Simulation summary

- tetragonal CGa4O4 (space group No. 82): r²SCAN lowest zone-centre optic mode frequency (negative when imaginary) 157.9 cm⁻¹
- Co2NiCu3Sn6 (space group R-3): r²SCAN+rVV10 volume 17.4 Å^3/atom